Simulation summary

[PBEsol] Ge2SbScSe5, sheet, biaxial strain ε_∥ = +1%: computed minimum vertical band gap = 0.681 eV
[r2SCAN+rVV10] Pb2HfTiO6 (P4/mmm): computed minimum vertical band gap = 1.975 eV
[WC] As2SiMoO8 (Pm): computed minimum vertical band gap = 1.451 eV
[HSE06] ordered Sn0.5Ge1.5SiN4 (Pm, no. 6), +6.75% shear, axes [001] and [010]: computed minimum vertical band gap = 3.697 eV
[r2SCAN+rVV10] AlInZn2O5 (P63/mmc, no. 194), (0001) in-plane biaxial strain of -1%: computed minimum vertical band gap = 2.093 eV
[PBEsol+D3(BJ)] ordered AgNaCl1.5Br0.5 (Pmm2, no. 25), (001) in-plane biaxial strain of +1.6%: computed minimum vertical band gap = 2.076 eV
[GW (G₀W₀@PBE)] ordered Si0.125Ge0.875 (P-43m, no. 215), (110) in-plane biaxial strain of -1%: computed minimum vertical band gap = 0.777 eV
[PBE] 2H-silicon carbide (P63mc, no. 186), (0001) in-plane biaxial strain of -0.75%: computed minimum vertical band gap = 4.021 eV [experiment: unstrained SiC (3C, F-43m): smallest direct gap = 6.0 eV (298 K)]